Crystal & Space group & System & Theory & Remark & Result \\
\hline
β-Si3N4 & P6_3/m & defect pair of a substitutional Al impurity at the Si site and Si on the N site, charge +2, on the N site with 3 Si at 1.73 Å, atom: Si with 2 N at 1.92 to 1.98 Å and 2 Si at 2.25 to 2.33 Å, part of the defect & r²SCAN ΔSCF & such values missed their lab check; the frozen core may make Si's shifts 10 to 20% too large & ΔBE(Si 2p) vs. defect-free bulk 0.19 eV; initial-state term of ΔE_B(Si 2p) (defective minus perfect crystal) 0.89 eV; final-state relaxation contribution to the Si 2p BE shift from the perfect-lattice value -0.70 eV \\
densified a-SiO2 & - & one H2 molecule, at the TS, bottleneck of one cell, ring = 10 Si + 10 O, d(bottleneck center–nearest atom) = 2.13 Å in the unperturbed host, guest–host d_min = 2.19 Å for H···O & r²SCAN+rVV10 & the glass is a bond-switching model & sum of the net Bader charges of the molecule's atoms 0.00 e; bond distance within the molecule 0.738 Å; displacement of the most displaced atom of the amorphous host 0.25 Å; strain energy of the glass network 0.15 eV \\
diffusion of the interstitial H along the Σ13 (510)[001] symmetric tilt grain boundary in rock-salt TiN & - & - & r²SCAN & not checked against measurements & E_segr vs the same defect in bulk TiN (<0 = bound) -3.08 eV \\
RuAl(110) with 4.0 Cl per nm² on the terrace & - & etch step *AlCl2 + *Cl → AlCl3(g) (the Al is an adatom, and takes Cl from the terrace), simulation cell with a 1.00 nm² cross-section parallel to the surface & rev-vdW-DF2//r²SCAN+rVV10 & not checked against measurements; its electronic state is in doubt; r2SCAN+rVV10's magnetism here may be an artefact & reaction energy to the separated products 2.28 eV; reaction energy excluding product desorption 0.17 eV; product desorption energy 2.11 eV; reaction energy to the adsorbed product in its lowest form found -0.09 eV; desorption energy of the gaseous product from its lowest adsorbed form found 2.37 eV \\
SiGe (F-43m) with Al on 1.56% of the Si sites (3.7×10²⁰ cm⁻³) & - & ordered alloy, periodic array of neutral dopants, at the undoped r2SCAN lattice, no spin-orbit coupling & r²SCAN & not checked against measurements & E_c(L) − E_CBM in the undoped host 0.421 eV; doping shift ΔE_L − ΔE_c of the CB valley at L relative to the band edge 0.000 eV \\
gaseous GeH2I2 & - & name: diiodogermane & ωB97X-D3(BJ) & - & centre-to-ligand Ge–H distance 1.526 Å; centre-to-ligand Ge–I distance 2.477 Å; H–Ge–H angle 113 °; narrowest H–Ge–I angle 108 °; widest H–Ge–I angle 109 °; I–Ge–I angle 109 ° \\
bare Mo(110) & - & tetrakis(dimethylamido)hafnium adsorbed on a full inhibitor layer of pyridine (bound by pyridine → C5H4N* + ½ H2; 4.6 per nm²), less one molecule per cell,, 1.54 nm² cell & transition-state theory on optB88-vdW//r²SCAN+rVV10 & not checked against measurements; with estimated vibrations & log10[k_des,mol (s⁻¹)] at 150 °C 10.9; log10[k_des,mol (s⁻¹)] at 250 °C 12.5 \\
amorphous In-Ga-Zn oxide (In:Ga:Zn = 10:1:1) & - & O atom (bonded to 4 In; 2.89 Å from the defect) at an O vacancy holding one H (charge -1; as H on metal; the missing O was bonded to 4 In; nearest metals In at 2.2 Å, In at 2.2 Å, In at 2.2 Å, In at 2.3 Å and In at 3.6 Å) & LAK on r²SCAN geometries & such values missed their lab check; a learned potential made the glass; it may ionize in a larger cell; metals trap two of the electrons, and in HSE06 such forms are almost never as stable as charge +1 & oxygen-17 quadrupolar coupling C_Q -1.63 MHz \\
HfO2:B (Pca2₁, 6.25% cation-site substitution, 1.56% of O sites vacant for charge balance) & - & zero external stress, random alloy modelled by one Hf30B2O63 SQS & LDA & not checked against measurements & theoretical bandgap energy (counting any defect levels) 3.90 eV \\
aqueous-phase complex formation step [ZrF3(H2O)5]⁺ + F⁻ ⇄ [ZrF4(H2O)4] + H2O & - & - & ωB97M-V/SMD//B3LYP-D4 with 12 explicit outer waters & this method missed its lab check; the method's mean absolute error on like measurements is 1.8 log units & log10 of the complex formation constant at 25 °C 6.8; standard free energy of reaction (ΔG°_r, 25 °C) -38.9 kJ/mol \\
C2H2(ad) → 2 CH(ad) on Rh(111) (CO precoverage: 6.0 nm⁻²) & - & 1.01 nm² of surface per periodic cell & rev-vdW-DF2 & this method missed its lab check on clean surfaces' barriers; the clean surface's value is doubtful & change in transition-state energy from the clean surface, with both energies relative to the gas 0.05 eV \\
Mg4Ir7As6 & Im-3m & r2SCAN lattice parameters and atomic positions & HSE06 + Boltzmann transport with a constant mean free path & the same calculation in r2SCAN missed its lab check & initial slope dρ_H/dB of the ordinary Hall resistivity at 295 K (negative if electron-like) 6.42 ×10⁻¹⁰ m³/C \\
the reaction SiCl2I* → SiClI* + Cl* on Si-terminated IrSi(011) (axes b < a < c) & - & - & harmonic transition-state theory on r²SCAN+rVV10//rev-vdW-DF2 & the same calculation in rev-vdW-DF2 missed its lab check on barriers & log10 k_fwd (s⁻¹) at 200 °C 11.9; log10 k_fwd (s⁻¹) at 300 °C 12.1; log10 k_fwd (s⁻¹) at 400 °C 12.1; log10(k_rev/s⁻¹) at 300 °C, per site at unit coverages 4.4 \\
InGaZnO4 (amorphous) & - & In atom (bonded to 6 O; 3.23 Å from the defect) at interstitial H (charge -1; as a hydroxyl; nearest metals Ga at 2.6 Å, Zn at 2.6 Å, Zn at 2.8 Å, In at 2.9 Å and In at 3.1 Å) & LAK on r²SCAN geometries & such values missed their lab check, which had only other elements; a learned potential made the glass; metals trap two of the electrons, and in HSE06 such forms are almost never as stable as charge +1 & ¹¹⁵In NMR quadrupolar coupling parameter C_Q -194 MHz \\
cristobalite-like GeSe2 & I-42d & substitutional Ta impurity at the Ge site & DD-RSH-CAM & - & nearest-neighbour Ta–Se distance, charge state +1 2.40 Å; off-centre displacement of the Ta atom at charge +1 0.02 Å; nearest-neighbour Ta–Se distance, charge state 0 2.42 Å; off-centre displacement of the Ta atom at charge 0 0.01 Å; nearest-neighbour Ta–Se distance, charge state -2 2.45 Å; off-centre displacement of the Ta atom at charge -2 0.40 Å \\
bare anatase TiO2(101) & - & reaction SiMe3(NMe2) → SiMe3* + NMe2* (dissociative adsorption), 1.16 nm² cell & ωB97M-V//r²SCAN+rVV10 & r2SCAN+rVV10 missed its lab check on barriers & surface reaction barrier from the adsorbed reactant, E_act 0.84 eV; transition-state energy relative to the separated reactants -0.48 eV; reverse reaction barrier 0.87 eV; overall kinetic barrier (largest cumulative energy climb between any state and a later one) 0.84 eV \\